Cs2RbInI4 (P2/m), neutral Rb-on-Cs antisite (site 2 of 2), 32-atom cell by SCAN+rVV10 → calculated widest gap in the density of states around EF 3.247 eV, calculated ε(lowest unoccupied) − ε(highest occupied) 3.247 eV